Crystal	Symmetry	System	Method	Calculated E$_{gap}$ [eV]
rhombohedral InScSb$_{2}$S$_{6}$	R3m, no. 160	biaxially strained by +1.5% in the (0001) plane	DFT (LDA)	0.60